First-principles data

a-InGaZnO4, O atom (neighbours In at 2.09 Å (which has 5 O), In at 2.11 Å (6 O), In at 2.12 Å (6 O); 2.71 Å from the defect) at interstitial H (charge -1; as H on metal; nearest metals Zn at 1.7 Å, In at 1.9 Å, Zn at 2.4 Å, In at 3.1 Å and Ga at 3.5 Å) by LAK on r2SCAN geometries (remark: such values missed their lab check; a learned potential made the glass; usually not the lowest form at this charge) → NQCC C_Q for ¹⁷O 5.15 MHz, electric-field-gradient (EFG) asymmetry η 0.73